Calculated properties

1. amorphous In-Ga-Zn-O (In:Ga:Zn = 3:1:1), O atom (bonded to 2 In and 1 Ga at 1.83 to 2.12 Å), defect-free, quenched sample 5: r²SCAN with semicore states (remark: such values missed their lab check; a learned potential made the glass) ¹⁷O quadrupole coupling constant (C_Q) 2.94 MHz
2. CuI(110) facet, reaction Cu(PMe3)2* + I* → Cu vacancy + CuI(PMe3)2(g) at a top Cu atom (originally bonded to 3 I), 1.52 nm² cell: HSE06-D3(BJ)//r²SCAN+rVV10 (remark: not checked against measurements; includes a rearrangement of the surface; the vacancy's form may be peculiar to r2SCAN+rVV10) E_des of the etch product 3.58 eV
3. m-HfO2, complex formed by a Sc-for-Hf substitution and a Si-for-Hf substitution, charge 0, spin 1/2, about C1 symmetry, nucleus: Hf with 7 O at 2.05 to 2.24 Å, 3.1 Å from the atom with the most spin: HSE06 (remark: a lower, rearranged state exists) site spin magnetisation (Voronoi-cell integration) -0.004 electrons, N_d↑ − N_d↓ in the atom's PAW sphere -0.004 electrons
4. one Pt atom adsorbed on the Ta(110) slab with an applied equibiaxial tensile strain of 3%: transition-state theory on RPBE with r²SCAN+rVV10's prefactor (remark: not checked against measurements) rate constant k_hop(25 °C) per path, easiest direction 22 s⁻¹, rate constant k_hop(100 °C) per path, easiest direction 3000 s⁻¹, rate constant k_hop(250 °C) per path, easiest direction 840000 s⁻¹, rate constant k_hop(400 °C) per path, easiest direction 1.9e+07 s⁻¹
5. gaseous LuF3, name: lutetium trifluoride: G0W0@ωB97X-D3(BJ)//ωB97X-D3(BJ) (remark: not checked against measurements) binding energy of the occupied level numbered 7 from the HOMO, degenerate sets counted once 33.9 eV, binding energy of the occupied level numbered 8 from the HOMO, degenerate sets counted once 35.4 eV, binding energy of the occupied level numbered 9 from the HOMO, degenerate sets counted once 38.2 eV
6. elementary step CH2CHCH* + * → C2H2* + CH2* on Al-terminated Ni2Al3(10-11): RPBE//rev-vdW-DF2 (remark: not checked against measurements) Δ_rE for separately adsorbed species -0.25 eV
7. amorphous In-Ga-Zn-O (In:Ga:Zn = 5:1:3), O atom (bonded to 4 In at 2.06 to 2.36 Å), defect-free, quenched sample 6: LAK on r²SCAN geometries (remark: such values missed their lab check; a learned potential made the glass) ¹⁷O quadrupole coupling constant (C_Q) 1.46 MHz
8. clean GaAs(110) slab, Cl atom (bonded to Cl, and to Ga of the surface) of intact adsorbed Cl2, coverage 0.74 per nm²: PBEsol ΔSCF on r²SCAN+rVV10 geometries (remark: its lab check passed, but had no case like this; at best metastable, as a reacted form is lower; less sure, as electrons probably drifted into a level that the hole pulls down) E_B(Cl 2p3/2) (adsorbate-free surface E_vac = 0, calibrated to one experimental line) 203.83 eV
9. HfAl2O5 with an amorphous structure, one Ar atom, at one cell's bottleneck, centred 1.09 Å from the nearest atom of the undisturbed glass, closest contact Ar to O 2.43 Å, at the transition state: r²SCAN+rVV10 (remark: a learned potential made the glass; bonds of the glass change; one of the path's saddles is unconfirmed, so the barrier may be too low) argon partial charge from Bader analysis -0.08 e, max. glass-atom displacement 1.69 Å, glass strain energy 3.49 eV, residual E_strain (gas removed) 0.46 eV
10. surface RuCl2(CO)3 splitting into RuCl2(CO)2 and CO, all adsorbed, on Ru/Si-terminated CsCl-type RuSi(110) precovered with 14.4 Si per nm², 0.97 nm² cell: rev-vdW-DF2 (remark: this method missed its lab check on clean surfaces' barriers; the surface itself rearranges; the barrier may be too high, as the path starts above the reactants' lowest state; only an estimate, as no saddle converged) activation energy from the adsorbed reactant 0.88 eV
11. α-cristobalite SiO2(101) at a hydroxyl coverage of 4.9 nm⁻² (one OH per silanol Si), reaction In-O-H* + GaMe3 → In-O-GaMe2* + CH4 (next cycle's ligand exchange; following O-H* + InMe3 → O-InMe2* + CH4 and then O-InMe2* + H2O → O-InMe(OH)* + CH4 and then O-InMe(OH)* + H2O → O-In(OH)2* + CH4; the grafted In is bonded to one O and one OH of the surface), 1.63 nm² cell: HSE06-D3(BJ)//r²SCAN+rVV10 (remark: the starting surface has a lower form) calculated energy gap of the unreacted thin slab including surface states 6.17 eV, pre-reaction HOMO level of the slab relative to E_vac -8.52 eV, lowest unoccupied energy level of the starting slab with respect to vacuum -2.35 eV, calculated thin-slab band gap with surface states for the product surface after any gaseous product has desorbed 4.55 eV, vacuum-aligned highest occupied eigenvalue of the slab in the final state without any gas-phase product -6.70 eV, lowest unoccupied eigenvalue of the final-state slab (E_vac = 0, any gas-phase product removed) -2.15 eV
12. H2O2-mediated Ta–O bond scission in the Ta2O5 model cluster TaO(OH)2-OTaO(OH)2 in water without cleavage of the etchant's O–O bond, 3 further explicit waters, etchant at 1 mol/L, a path on which the metal first binds the new group: r²SCAN-D4/SMD//B3LYP-D4 (remark: this method missed its lab check; the change with temperature is unreliable; the metal has fewer neighbors than in many solids, so may react far more easily than its film; the metal may hold too few waters; ωB97M-V's barriers on metals are below measured ones; forms with a further bridge, which can be much lower, were left out) log10 k (Eyring, per bond, k in s⁻¹, 80 °C, 1 M etchant) 2.4